layer of (001)-oriented m-HfO2 with an amorphous SiO2 underlayer, Hf atom (bonded to 6 O at 1.92 to 2.35 Å; 3.4 Å from the defect's centre; 1.2 Å into the monoclinic HfO2 from the interface) at an O vacancy (charge 0; 3.4 Å into the monoclinic HfO2 from the interface) in a stack
functional: r2SCAN ΔSCF on HSE06 geometries
remark: atoms' shifts narrowly missed their lab check; one small model of the interface; the frozen core made Hf's shifts 21% too large in test molecules
core-level Hf 4f binding-energy shift (relative to the same atom without the defect): -0.19 eV

Mo(110)/m-HfO2(010)/Mo(110) MIM structure with 5.6 added oxygen atoms per nm², Hf atom (bonded to 6 O at 2.02 to 2.21 Å and 1 H at 2.15 Å; bonded to the added H; 3.2 Å into the monoclinic HfO2(010) from the electrode's outer plane) at H on O's site (1.8 Å into the monoclinic HfO2(010) from the electrode's outer plane) in a stack
functional: PBEsol ΔSCF on r2SCAN geometries
remark: atoms' shifts narrowly missed their lab check; one small model of the interface; a final state screened by an electron from the metal, up to 1 eV under the poorly screened one; the shift's zero is unsure by a few tenths of an eV; the frozen core made Hf's shifts 21% too large in test molecules
core-level Hf 4f binding-energy shift (relative to the mean line 3 to 5.5 Å from the metal in the monoclinic HfO2(010) without the defect): -0.32 eV
initial-state part of the Hf 4f shift (relative to the mean line 3 to 5.5 Å from the metal in the monoclinic HfO2(010) without the defect): -0.11 eV
final-state (screening) part of the Hf 4f shift (relative to the mean line 3 to 5.5 Å from the metal in the monoclinic HfO2(010) without the defect): -0.21 eV